An indium atom occupying a gallium lattice site (In_Ga) (site 2 of 3) in ordered Ga0.875Al0.125As in Fmm2 (substituted fraction x = 1/14) was studied in PBEsol+D3 (remark: doubtful: it includes the strain energy of another functional's geometry), where its substitution energy equals 0.32 eV. AlAs3Ga6P4 in Imm2 was studied in r2SCAN+D3(BJ)-ATM, where its theoretical widest gap near the Fermi level equals 1.651 eV and its theoretical gap between filled and empty levels equals 1.651 eV. A neutral nitrogen antisite on the silicon site (N_Si) in NSi3Ti5 in P63/mcm (supercell size: 36 atoms) was studied in r²SCAN, where its mean outward shift of the defect site's first shell of neighbours equals -0.033 Å and its largest shift of a host atom equals 0.267 Å. Within r2SCAN+D3(BJ)-ATM, the (100) surface plane of BaTiO3 (barium titanate) in C2/m (d_slab = 12.9 Å) is found to have a surface energy of 0.46 J/m². Ba6NPd in C2/m was studied in r²SCAN, where its lattice constant a equals 7.663 Å, its lattice constant b equals 13.64 Å, its lattice constant c equals 7.528 Å and its β of the conventional cell equals 108.7 °. Within r²SCAN, an AuHf4N2Sn(11-20) slab in P-6m2 (d_slab = 4.8 Å) is found to have a work function of 3.55 eV. Within HSE06, Ge substituting for P in CsTaP2O8 in C2/m (1 in 6) is found to have a theoretical widest gap near the Fermi level of 2.911 eV, a theoretical gap between filled and empty levels of 2.240 eV, a net spin moment of the cell of 1 μB and a largest spin moment on one atom of 0.801 μB. A silicon atom occupying a gallium lattice site (Si_Ga) (site 2 of 2) in Al5Ga4Zn in P-1 (substituted fraction x = 1/20) was studied in MACE-MPA-0 (machine-learned potential) (remark: doubtful), where its substitution energy equals 0.47 eV.